Computed values

r2SCAN+rVV10 run on (110)-oriented rutile SnO2 with a bare surface, ligand transfer O* + SO2Cl2 → O-SO2Cl* + Cl*, which hands Cl to a top Sn atom (originally bonded to 5 O), cell area 1.29 nm² (remark: sensitive to the slab's thickness) finished: ZPE(TS) − ZPE(adsorbed state) = -0.03 eV, change in zero-point energy from the separated reactants to the transition state = 0.00 eV, zero-point correction to the adsorption energy before reaction = 0.03 eV, zero-point energy correction to the reaction energy, from separated reactants to product = 0.04 eV
r2SCAN+rVV10 with HSE06 band edges run on indium monoarsenide, Zr_In, using elemental reference phases for the atomic chemical potentials (remark: not checked against measurements) finished: defect formation energy at mid-gap = -0.62 eV, preferred defect charge q with the electron chemical potential at mid-gap = 1 e
transition-state theory on r2SCAN+rVV10 run on a-Si3N4 with an areal density of 4.3 per nm² for NH2 and 4.3 per nm² for NH, reaction RuO4 → RuO4* (in which the surface's Si-N bond parts) at a full inhibitor layer of CF3COOH (bound by CF3COOH + NH2* → C2O2F3* + NH3; 3.4 per nm²), 10 Pa gas pressure, 1.16 nm² cell (remark: not checked against measurements; from a constrained structure, not a true saddle; its edge-sharing tetrahedra may be unusually reactive; one patch of a glass that a learned potential made; the final products' energy is unknown; the slab has a lower form; with estimated vibrations) finished: log₁₀ of the net reaction rate per surface site (s⁻¹) at 150 °C, side reactions ignored = -35.1, log₁₀ of the net reaction rate per surface site (s⁻¹) at 250 °C, side reactions ignored = -28.2, log₁₀ of the net reaction rate per surface site (s⁻¹) at 350 °C, side reactions ignored = -23.5
transition-state theory on r2SCAN+rVV10 run on clean (100)-oriented TiN surface, reaction MoO2Br2 → MoO2Br* + Br* at a full inhibitor layer of bis(dimethylamino)dimethylsilane (bound by SiMe2(NMe2)2 → SiC4H12N* + C2H6N*; 1.1 per nm²), 10 Pa gas pressure, 1.78 nm² cell (remark: not checked against measurements; from a constrained structure, not a true saddle; with estimated vibrations) finished: activation energy of the reaction from the adsorbed state, from the local Arrhenius slope at 400 °C = 0.40 eV, log10 of the attempt frequency for reaction from the adsorbed state in s⁻¹ at 400 °C = 13.2, log10 of the rate constant from the adsorbed state in s⁻¹ at 400 °C = 10.2, common logarithm of the rate coefficient for the reverse process (per second) at 400 °C = 7.9, log10 of the gross forward rate per site in s⁻¹ at 400 °C, not corrected for the reverse reaction = 4.1
r2SCAN-D4//ωB97X-D3(BJ) run on electron-induced heterolysis P(NCO)3 → P(NCO)2⁺ + NCO⁻ in the gas phase (remark: not checked against measurements) finished: thermochemical threshold at 0 K = 8.00 eV
rev-vdW-DF2 run on CH2CHCH adsorbed on O-precovered Rh(111) with 9.9 O atoms per nm², A = 1.01 nm² (remark: this method missed its lab check on clean surfaces; the layer rearranges into a higher form than its reference, and a lower one may exist; the search may have missed a lower arrangement of the layer) finished: formation energy (reference species: CH4(g), H2(g)) = 3.58 eV, change in adsorbate binding energy from the clean surface (positive = weakened, negative = strengthened) = 1.31 eV
ωB97X-D3(BJ) run on the gas-phase abstraction TiF4 + H → TiF3 + HF finished: ΔS of reaction at 1 bar and 298 K = 54.0 J/(mol K), change in zero-point energy on reaction = 15.2 kJ mol⁻¹
r2SCAN+rVV10 run on the 180° domain wall on (21-30) in wurtzite AlN, an IDB* with a kink every 2½ cells, whose step moves those kinks, at +5% biaxial strain across the polar axis (remark: this method missed its lab check) finished: domain-wall expansion (wall-normal) = 4 pm
CCSD(T)//ωB97X-D3(BJ) run on MoI4 + Si2H6 → MoHI3 + SiH3SiH2I (gas-phase ligand exchange) (remark: not checked against measurements) finished: reaction enthalpy ΔHr (298 K) = 54.0 kJ mol⁻¹
ωB97M-V//ωB97X-D3(BJ) run on the gas-phase dissociation PI3⁺ → PI2 + I⁺ (remark: not checked against measurements) finished: dissociation energy at 0 K = 3.40 eV
transition-state theory on rev-vdW-DF2//r2SCAN+rVV10 run on bare Cu(111), reaction MoOF4 → MoOF3* + F*, 0.88 nm² cell, gas at 10 Pa (remark: this method missed its lab check on sticking probabilities; the saddle may be that of another motion) finished: activation energy of the reaction from the adsorbed state, from the local Arrhenius slope at 250 °C = 0.74 eV, log10 of the rate constant from the adsorbed state in s⁻¹ at 250 °C = 5.6, common logarithm of the rate coefficient for the reverse process (per second) at 250 °C = 11.0, log10 of the gross forward rate per site in s⁻¹ at 250 °C, not corrected for the reverse reaction = -2.3
transition-state theory on rev-vdW-DF2//r2SCAN+rVV10 run on a-SiO2 (4.1 OH/nm²), tricarbonyl(1,3-cyclohexadiene)ruthenium adsorbed, supercell area of 1.45 nm² (remark: not checked against measurements; one patch of a glass that a learned potential made; the slab has a lower form) finished: activation energy of non-dissociative desorption at 250 °C (Arrhenius) = 0.70 eV, common logarithm of k_des in s⁻¹ for the molecularly adsorbed species leaving intact at 150 °C = 10.7, common logarithm of k_des in s⁻¹ for the molecularly adsorbed species leaving intact at 250 °C = 12.3
PBEsol (partly with r2SCAN force constants) + T-matrix and Boltzmann transport run on BN (F-43m), interstitial As, charge +3, no free-carrier scattering, 1e20 defects/cm³, 300 K, relaxation-time approximation (remark: the same calculation in r2SCAN missed its lab check on dopants that give free carriers; the defect's scattering is probably a little low) finished: ν at 50% cumulative κL = 4.7 THz, MFP below which phonons contribute 50% of the lattice thermal conductivity = 310 nm
r2SCAN on PBEsol geometries run on iridium (Fm-3m), H interstitial at the 1/2⟨110⟩ edge dislocation, b = 1/2⟨110⟩, ξ ∥ ⟨112⟩, (111) glide plane, defect repeated periodically every 9.4 Å along the line (remark: this method missed its lab check in other metals) finished: defect–dislocation binding energy, positive for attraction = 0.74 eV
DFT-HSE06 run on zinc monoxide, Cu_Zn–V_Zn center, charge 0, spin 3/2, about C1 symmetry, nucleus: O with 1 Cu at 1.90 Å and 3 Zn at 2.01 to 2.02 Å, 1.9 Å from the atom with the most spin, mean of 2 alike (remark: sensitive to the k-mesh) finished: principal component of A(¹⁷O) with the smallest absolute value = -4.59 MHz, ¹⁷O HFC principal value Aii (second largest in magnitude) = -6.92 MHz, ¹⁷O principal hyperfine coupling constant (largest in magnitude) = -39.5 MHz, core contribution to the ¹⁷O Fermi contact term = 10.2 MHz
PBEsol on rescaled r2SCAN geometries run on tantalum(IV) carbide (Fm-3m), H bound to the C vacancy, H adjacent to 6 Ta (remark: not checked against measurements) finished: ZPE-uncorrected E_bind(H_i–vacancy) with attraction taken as positive = 2.14 eV, Eb(H–vacancy) for interstitial H (positive = bound, incl. r²SCAN ZPE) = 2.32 eV
r2SCAN with spin–orbit coupling run on Mo6NaSe8 (R-3), r²SCAN geometry finished: ρ₀λ product along a (constant mean free path approximation) = 42.9 ×10⁻¹⁶ Ω m², resistivity–mean free path product for transport along c, constant-λ approximation = 69.1 ×10⁻¹⁶ Ω m², ρλ product (constant mean free path, from the direction-averaged conductivity) = 49.1 ×10⁻¹⁶ Ω m²
DFT-r2SCAN run on non-crystalline In–Ga–Zn oxide with [In]:[Ga]:[Zn] = 1:3:2, In atom (neighbours O at 2.09, 2.10, 2.16, 2.19 and 2.23 Å; nearest metal Ga at 3.16 Å; 2.49 Å from the defect) at an O vacancy (charge +1; the missing O was bonded to 3 In and 1 Ga; nearest metals Ga at 1.8 Å, In at 2.4 Å, In at 2.5 Å, In at 2.6 Å and Zn at 3.0 Å) (remark: not checked against measurements; a learned potential made the glass; this method's Ga and In couplings were 30 to 70% too small in two measured radicals; the isotropic part lacks core polarization; this form is never the stable one in HSE06) finished: isotropic ¹¹⁵In HFCC = 112 MHz, weakest principal hyperfine coupling to the indium-115 nucleus = 108 MHz, A_mid(¹¹⁵In) (hyperfine principal value of intermediate magnitude) = 108 MHz, A_max(¹¹⁵In) (hyperfine principal value of largest magnitude) = 119 MHz
PBE0-D3(BJ)//ωB97X-D3(BJ) run on gas-phase ion-pair formation e⁻ + Zn(OH)(Me-amd) → Zn(OH)⁻ + Me-amd⁺ (rearranged) + e⁻, Me-amd: N,N'-dimethylacetamidinato (remark: not checked against measurements) finished: thermochemical threshold at 0 K = 10.23 eV
transition-state theory with Eckart tunneling on PBE0-D3(BJ)//ωB97X-D3(BJ) run on gas-phase reaction WCl6 + HCOOH → W(HCOO)Cl5 + HCl (remark: the same calculation in ωB97M-V missed its lab check on rates; part of the path wasn't followed, so the barrier may be higher) finished: log10 k at 100 °C (high-pressure limit, k in cm³ molecule⁻¹ s⁻¹) = -27.6, log10 k at 200 °C (high-pressure limit, k in cm³ molecule⁻¹ s⁻¹) = -24.8, log10 k at 300 °C (high-pressure limit, k in cm³ molecule⁻¹ s⁻¹) = -22.9, log10 k at 400 °C (high-pressure limit, k in cm³ molecule⁻¹ s⁻¹) = -21.5
r2SCAN+rVV10 run on amorphous Si2N2O surface (NH2: 1.7 nm⁻², OH: 3.4 nm⁻², NH: 3.4 nm⁻²) with adsorbed HCl, coverage 0.85 per nm², reacted: split into Cl (unbound) and H (on N), 1 Cl-H bond opened (remark: not checked against measurements; one small patch, and a learned potential made the glass; the surface is metastable, as it has a lower form; other products may be lower) finished: reactive adsorption energy from the gas (negative if exothermic) = -1.07 eV
DFT-HSE06 run on V_O–2F complex near the interface of a-HfO2 on a-In2O3, depth in a-In2O3 = 6.5 Å, relative to interface 1 (remark: one site in one model; shallow levels aren't counted) finished: stable charge state at the a-In2O3 VBM = 1 e, stable charge q with the Fermi energy at the amorphous In2O3 conduction-band edge = 0.00 e
transition-state theory on r2SCAN+rVV10 (no better than guessing on published processes) run on pristine Mo(110) compared to a-SiO2 with a surface OH density of 4.1 per nm², initial uptake of bis(cyclopentadienyl)dihydridomolybdenum after the inhibitor aniline (100 Pa; a layer with a one-molecule gap in each cell wherever it stays), p_precursor = 10 Pa (remark: this method missed its lab check on sticking probabilities; first steps on ideal surfaces, not a film's selectivity; one patch of a glass that a learned potential made; the slab has a lower form; this approach missed its lab check on selectivity; uptake on Mo(110) may be too high; uptake on SiO2 may be too high) finished: orders of magnitude by which uptake on Mo(110) is faster than on SiO2 at 350 °C = 6.5
r2SCAN+rVV10 run on bare Ru(0001), trimethylaluminium adsorbed, 1.01 nm² cell finished: molecular adsorption energy, E(surface + molecule) − E(surface) − E(molecule) = -2.29 eV